Simulation summary

Crystal  Case  Functional  Remark  Result
bare Pt(111) slab  one impact of a neutral 6.8 eV Xe atom, incident at 30° from the normal, on a line that passes 0.83 Å from Pt at the top and 1.94 Å from Pt at the top, slab at 0 K, depths below the host's highest atom, negative above it  r2SCAN molecular dynamics  one trajectory, not a mean  total kinetic energy of the slab atoms after 1.3 fs 0.00 eV; total kinetic energy of the slab atoms after 24 fs 0.00 eV; total kinetic energy of the slab atoms after 44.4 fs 0.00 eV; total kinetic energy of the slab atoms after 65.1 fs 0.01 eV; total kinetic energy of the slab atoms after 87.2 fs 0.14 eV; total kinetic energy of the slab atoms after 103.4 fs 1.38 eV
bare Si0.5Ge0.5(100), with buckled dimers (p(2×2))  one impact of a neutral 25 eV Ar atom, incident along the normal, aimed at a point 0.1 Å from the middle of the widest gap between the top atoms, on a line that passes 0.51 Å from Ge 2.9 Å below the top and 1.52 Å from Ge 4.3 Å below the top, slab at 0 K, depths below the host's highest atom, negative above it  r2SCAN molecular dynamics  one trajectory, not a mean  total kinetic energy of the slab atoms after 39.6 fs 4.36 eV; total kinetic energy of the slab atoms after 43.7 fs 8.19 eV; total kinetic energy of the slab atoms after 66.9 fs 9.79 eV; total kinetic energy of the slab atoms after 107.3 fs 7.75 eV; total kinetic energy of the slab atoms after 142.5 fs 3.75 eV; total kinetic energy of the slab atoms after 165.4 fs 3.89 eV
bare Cu(111) slab  one impact of a neutral 35 eV Ar atom, incident along the normal, on a line that passes 0.71 Å from Cu at the top and 1.90 Å from Cu at the top, slab at 0 K, depths below the host's highest atom, negative above it  r2SCAN molecular dynamics  one trajectory, not a mean  total kinetic energy of the slab atoms after 160.3 fs 8.37 eV
bare W(110)  one impact of a neutral 50 eV Ar atom, incident along the normal, aimed at a point 0.1 Å from the highest W atom, on a line that passes 0.10 Å from W at the top and 1.48 Å from W 2.1 Å below the top, slab at 0 K, depths below the host's highest atom, negative above it  r2SCAN molecular dynamics  one trajectory, not a mean  total kinetic energy of the slab atoms after 27.1 fs 23.68 eV; total kinetic energy of the slab atoms after 33.6 fs 23.41 eV; total kinetic energy of the slab atoms after 39.7 fs 19.04 eV; total kinetic energy of the slab atoms after 45.8 fs 14.79 eV; total kinetic energy of the slab atoms after 51.8 fs 13.40 eV; total kinetic energy of the slab atoms after 97.6 fs 9.85 eV
chlorinated monoclinic HfO2(-111), with 2.3 terminal Cl and 6.9 bridging Cl per nm²  one impact of a neutral 25 eV Ar atom, incident along the normal, on a line that passes 0.48 Å from Cl 1.1 Å above the top and 1.72 Å from Hf 0.6 Å below the top, slab at 0 K, depths below the host's highest atom, negative above it  r2SCAN molecular dynamics  one trajectory, not a mean  total kinetic energy of the slab atoms after 1.2 fs 0.00 eV; total kinetic energy of the slab atoms after 7.1 fs 0.00 eV; total kinetic energy of the slab atoms after 13 fs 0.02 eV; total kinetic energy of the slab atoms after 19.3 fs 0.67 eV; total kinetic energy of the slab atoms after 23.9 fs 4.23 eV; total kinetic energy of the slab atoms after 29.7 fs 12.72 eV
chlorine-terminated silicon (100) in the 2×1 reconstruction (one Cl at each end of every dimer)  one impact of a neutral 50 eV Ar atom, incident along the normal, on a line that passes 0.51 Å from Cl 1.9 Å above the top and 0.27 Å from Si at the top, slab at 0 K, depths below the host's highest atom, negative above it  r2SCAN molecular dynamics  one trajectory, not a mean  total kinetic energy of the slab atoms after 37.6 fs 36.86 eV; total kinetic energy of the slab atoms after 62.5 fs 32.48 eV; total kinetic energy of the slab atoms after 142.2 fs 11.70 eV; total kinetic energy of the slab atoms after 208.2 fs 12.75 eV; total kinetic energy of the slab atoms after 250.2 fs 14.94 eV; total kinetic energy of the slab atoms after 292 fs 15.39 eV
bare Ru(0001) slab  one impact of a neutral 25 eV Ar atom, incident along the normal, aimed at a point 0.1 Å from the middle of the widest gap between the top atoms, on a line that passes 1.46 Å from Ru at the top and 1.58 Å from Ru at the top, slab at 0 K, depths below the host's highest atom, negative above it  r2SCAN molecular dynamics  one trajectory, not a mean  total kinetic energy of the slab atoms after 35.8 fs 4.25 eV; total kinetic energy of the slab atoms after 66.7 fs 8.22 eV; total kinetic energy of the slab atoms after 86.5 fs 9.72 eV; total kinetic energy of the slab atoms after 103.6 fs 6.57 eV; total kinetic energy of the slab atoms after 120.1 fs 4.47 eV; total kinetic energy of the slab atoms after 136.4 fs 5.63 eV
(0001)-oriented graphite  one impact of a neutral 56 eV Ar atom, incident along the normal, aimed at a point 0.1 Å from the highest C atom, on a line that passes 0.10 Å from C at the top and 1.36 Å from C at the top, slab at 0 K, depths below the host's highest atom, negative above it  r2SCAN molecular dynamics  the total energy wasn't well conserved; one trajectory, not a mean  total kinetic energy of the slab atoms after 31.7 fs 19.17 eV; total kinetic energy of the slab atoms after 70 fs 13.50 eV; total kinetic energy of the slab atoms after 90.1 fs 12.07 eV; total kinetic energy of the slab atoms after 104.1 fs 10.88 eV; total kinetic energy of the slab atoms after 117.2 fs 14.03 eV; total kinetic energy of the slab atoms after 130.4 fs 14.03 eV
one-layer-thick 2D MoS₂  one impact of a neutral 35 eV Ar atom, incident along the normal, aimed at a point 0.1 Å from the middle of the widest gap between the top atoms, on a line that passes 1.73 Å from S at the top and 1.87 Å from S at the top, slab at 0 K, depths below the host's highest atom, negative above it  r2SCAN molecular dynamics  one trajectory, not a mean  total kinetic energy of the slab atoms after 1 fs 0.00 eV; total kinetic energy of the slab atoms after 6 fs 0.00 eV; total kinetic energy of the slab atoms after 11 fs 0.01 eV; total kinetic energy of the slab atoms after 16.2 fs 0.15 eV; total kinetic energy of the slab atoms after 21.9 fs 1.26 eV; total kinetic energy of the slab atoms after 28.8 fs 4.67 eV
GaN(0001), with three Cl for every four top Ga atoms  one impact of a neutral 25 eV Ne atom, incident along the normal, on a line that passes 1.42 Å from Cl 1.8 Å above the top and 0.16 Å from Ga 0.1 Å below the top, slab at 0 K, depths below the host's highest atom, negative above it  r2SCAN molecular dynamics  one trajectory, not a mean  total kinetic energy of the slab atoms after 0.8 fs 0.00 eV; total kinetic energy of the slab atoms after 5 fs 0.00 eV; total kinetic energy of the slab atoms after 9.3 fs 0.01 eV; total kinetic energy of the slab atoms after 13.7 fs 0.26 eV; total kinetic energy of the slab atoms after 18.5 fs 1.77 eV; total kinetic energy of the slab atoms after 23.5 fs 3.42 eV
rearranged amorphous Si₃N₄ with F and NH  one impact of a neutral 25 eV Ar atom, incident along the normal, aimed at a point 0.1 Å from the highest Si atom, on a line that passes 0.69 Å from F 0.6 Å above the top and 0.10 Å from Si 0.8 Å below the top, slab at 0 K, depths below the host's highest atom, negative above it  r2SCAN molecular dynamics  one trajectory, not a mean; a learned potential made the glass  total kinetic energy of the slab atoms after 290.2 fs 5.72 eV
a-SiO₂ (free OH areal density 1.4 nm⁻²)  one impact of a neutral 50 eV Ar atom, incident at 30° from the normal, on a line that passes 1.84 Å from O 1.0 Å below the top and 1.53 Å from O 2.8 Å below the top, slab at 0 K, depths below the host's highest atom, negative above it  r2SCAN molecular dynamics  one trajectory, not a mean; a learned potential made the glass  total kinetic energy of the slab atoms after 130.6 fs 10.42 eV; total kinetic energy of the slab atoms after 171.1 fs 6.42 eV